Computed values

AgCoF6 in P-1, triclinic, temperature: 550; Boltzmann equation in r²SCAN+U; mean relative phonon linewidth at 550 K (BTE, r2SCAN+U) 7.80 %; wave-like tunneling fraction of the lattice thermal conductivity at 550 K from the Boltzmann transport equation with r2SCAN+U 21.06 %